1. Mg3Al2Si3O12 garnet: DFT (r2SCAN) volumetric lattice heat capacity CV/V at 298 K from r2SCAN harmonic phonons 2.88 MJ/(m³·K)
2. rhombohedral Ni10Si3O16 (space group R-3m): derived from harmonic phonons (r2SCAN, with PBEsol+U's Born charges) volumetric lattice heat capacity CV/V at 298 K from r2SCAN harmonic phonons 3.22 MJ/(m³·K)
3. monoclinic Li2Ni19Si6O32 (space group C2/m): derived from harmonic phonons (r2SCAN, with PBEsol+U's Born charges) volumetric lattice heat capacity CV/V at 298 K from r2SCAN harmonic phonons 3.29 MJ/(m³·K)
4. monoclinic Li2SiO3 (space group C2/m): DFT (r2SCAN) volumetric lattice heat capacity CV/V at 298 K from r2SCAN harmonic phonons 3.52 MJ/(m³·K)